Computed values

We ran HSE on PbSr4S5 (space group I4/mmm) and found that its calculated electronic band gap is 2.02 eV. We ran revTPSS on GaCoHfMg (space group F-43m) (lattice fixed to that of MgHfRhGa) and found that its electronic density of states near the Fermi level (within about 0.2 eV) is 0.603 states/eV per atom, its avg. Fermi velocity vF is 3.412 10⁵ m/s, its spin polarization around the Fermi energy is -44.47 % and its highest spin moment of any atom is 1.067 μB. When In2Ir2B (space group Immm) is calculated with LDA, the formation energy is -0.23 eV atom⁻¹. When Cr2GaC (chromium gallium carbide) (space group R3m) is calculated with MACE-MPA-0 (machine-learned potential) (remark: without LO-TO splitting), the maximum zone-center phonon frequency (no LO-TO splitting) is 548 cm-1. We ran r²SCAN on ZnCdMgTe2Se (space group C2) and found that its mean electronic dielectric constant ε∞ is 6.357 and its static refractive index n(0) averaged over directions is 2.521. We ran rMS-RPBEl on LaLuPS (space group R3m) and found that its formation energy is -1.83 eV atom⁻¹. We ran HSE on CuLuGe (space group P63mc) and found that its electronic density of states near the Fermi level (within about 0.2 eV) is 0.093 states/eV per atom, its VRH shear modulus G is 67.89 GPa, its E_VRH is 165.2 GPa, its c11 is 202.0 GPa, its c12 is 68.10 GPa and its c13 is 55.41 GPa. We ran GGA-PBEsol on L12 CuAu3 and found that its electronic density of states near the Fermi level (within about 0.4 eV) is 0.277 states/eV per atom.